PbCdSeTe (R3m) was studied in DFT (PBEsol), where its bulk modulus B equals 56 GPa. Pt₂Fe₇ (P3̄1m, No. 162) was studied in EAM (force field) (remark: doubtful: the cell is unstable against strain in DFT), where its bulk modulus B equals 146 GPa.